DFT-r2SCAN predicts that Pt₃SnO₈ [P2/m] (temperature: 300) has a lattice thermal conductivity κL in the c direction at 300 K from the phonon BTE with the r2SCAN functional of 36.74 W/m·K.